formula, space group, system, lab value, theory, remark, surface energy per unit area [J/m²]
α-Ti, "P63/mmc, #194", "(11-20) face, slab thickness = 10.3 Å", Ti (P63/mmc): mean surface energy = 1.7 J/m², WC, doubtful: it includes the strain energy of another functional's geometry, 2.08
InGa2PSb2, "I-4m2, #119", "(100) face, slab thickness = 8.5 Å", -, LAK, doubtful: it includes the strain energy of another functional's geometry, 0.45
BaHfS3, P3m1, "(11-20) surface, 8.9 Å film", -, DFT (PBEsol), -, 0.16
CrB-type CaSi, "Cmcm, #63", "(001) face, slab thickness = 5.8 Å", -, DFT (r2SCAN), doubtful: it includes the strain energy of another functional's geometry, 0.97
GaAlAs2, "Pmc21, #26", "(010) face, slab thickness = 13.8 Å", -, PET-OMAD-S (machine-learned potential), -, 0.69
CdZn4Se5, I-4m2, "(100) surface, 4.1 Å film", -, MACE-MPA-0 (machine-learned potential), -, 0.23
CaGe, "Cmcm, #63", "(001) face, slab thickness = 15.7 Å", -, DFT (r2SCAN), -, 0.70
FeNbO4, "Cmmm, #65", "(100) face, slab thickness = 6.5 Å", -, MACE-MPA-0 (machine-learned potential), not the ground state, 1.01
MnP-type NiGe, -, "(010) face, slab thickness = 3.5 Å", -, DFT (PBE), -, 1.18
HfVO4, "Cmmm, #65", "(100) face, slab thickness = 13.1 Å", -, DFT (PBEsol), -, 0.64
zinc-blende ZnS, "F-43m, #216", "(110) face, slab thickness = 7.7 Å", -, DFT (PBE), -, 0.41
β-Ga2Se3, "Cc, #9", "(010) face, slab thickness = 5.8 Å", -, DFT (PBE), doubtful: it includes the strain energy of another functional's geometry, 0.30
In5PAsSb3, "R3m, #160", "(11-20) face, slab thickness = 4.5 Å", -, MACE-MPA-0 (machine-learned potential), -, 0.33
SrIn2P2, P63/mmc, "(11-20) surface, 4.1 Å film", -, PET-OMAD-S+D3(BJ) (machine-learned potential), -, 0.95
cubic K2PtBr6, "Fm-3m, #225", "(111) face, slab thickness = 17.3 Å", -, SCAN, doubtful: it includes the strain energy of another functional's geometry, 0.08
HfTiSi2, "P21/m, #11", "(010) face, slab thickness = 3.7 Å", -, SevenNet-l3i5 (machine-learned potential), -, 1.97